formula, case, functional, remark, result
ScF3(100) surface at a six-coordinate site, "reaction Sc* + 3 F* + 3 HBr(g) → Sc vacancy + ScBr3(g) + 3 HF(g) at a top Sc atom (originally bonded to 6 F), 1.62 nm² cell", ωB97M-V//r2SCAN+rVV10, r2SCAN+rVV10 missed its lab check on which materials etch; includes a rearrangement of the surface; the vacancy's form may be peculiar to r2SCAN+rVV10, overall energy of reaction per atom etched 4.94 eV
pristine W(110), "one impact of a neutral 50 eV Ar atom, incident along the normal, aimed at a point 0.1 Å from the middle of the widest gap between the top atoms, on a line that passes 1.57 Å from W at the top and 1.73 Å from W at the top, slab at 0 K, at the moment of the greatest force on the projectile", RPBE on r2SCAN geometries, "not checked against measurements; one trajectory, not a mean", potential energy with respect to the substrate at rest and the projectile at infinite separation 33.81 eV